Within HSE06 ΔSCF on r²SCAN+rVV10 geometries, a Si atom (bonded to 3 H and N; one of 3 alike) of intact adsorbed trisilylamine on bare Si0.5Ge0.5(100), with buckled dimers (p(2×2)) (coverage 0.82 per nm²) (remark: its lab check passed, but had no case like this; one random arrangement of the alloy; at best metastable, as a reacted form is lower) is found to have an E<sub>B</sub>(Si 2p3/2) (adsorbate-free surface E<sub>vac</sub> = 0, calibrated to one experimental line) of 106.65 eV and a Si 2p3/2 binding energy shift relative to the substrate peak of 2.42 eV.
the reaction HCOOH* → HCOO* + H* on Rh(111) precovered with 1.3 hfac per nm² (1.57 nm² cell, hfac: hexafluoroacetylacetonate) was studied in optB88-vdW//rev-vdW-DF2 (remark: the same calculation in rev-vdW-DF2 missed its lab check on clean surfaces' barriers; the clean surface's value is doubtful; the clean surface's cell may differ in width), where its difference in gas-referenced transition-state energy between the covered and clean surfaces (covered − clean) equals -0.11 eV.